First-principles data

compound; case; functional; remark; result
H-passivated Si(111) surface with one H per top-layer Si; ordered monolayer of the alkene C14H28 (Si-H* + R-CH=CH2 → Si-CH2CH2R*, R = dodecyl), 2-molecule cell, 3.91 molecules/nm²; optB88-vdW on rev-vdW-DF2 geometries; "this kind of calculation missed its lab check; such changes were mostly too negative"; change in work function after coating, taken as the vacuum-level step with band bending neglected -0.75 eV
clean copper (111) surface; ordered monolayer of the phosphonic acid C11H26NO3P (R-PO(OH)2 → RPO3H* + ½ H2, R = 11-aminoundecyl), 1-molecule cell, 4.55 molecules/nm²; rev-vdW-DF2; "this kind of calculation missed its lab check; such changes were mostly too negative"; WF shift vs. uncoated substrate -0.49 eV
bare monoclinic HfO2(001); ordered monolayer of the carboxylic acid C11H5F17O2 (R-COOH → RCOO* + H*, R = 1H,1H,2H,2H-perfluorodecyl, H* on a surface anion), 2.53 molecules per nm², 2 per cell; r²SCAN+rVV10 on rev-vdW-DF2 geometries; "this kind of calculation missed its lab check; such changes were mostly too negative; includes a rearrangement of the surface"; change in work function after coating, taken as the vacuum-level step with band bending neglected -0.97 eV
bare TiN(100); ordered monolayer of the carboxylic acid C9H18O2 (R-COOH → RCOO* + ½ H2, R = octyl), 4.48 molecules per nm², 2 per cell; BEEF-vdW on rev-vdW-DF2 geometries; "this kind of calculation missed its lab check; such changes were mostly too negative"; WF shift vs. uncoated substrate 0.24 eV